At the r²SCAN+U level, triclinic Dy$_{2}$Co(SO$_{4}$)$_{2}$(TeO$_{3}$)$_{2}$ (space group P-1) (calculated at 300 K) shows a median free path (heat carriers) of 19 nm and a median lifetime (heat carriers) of 8.1 ps.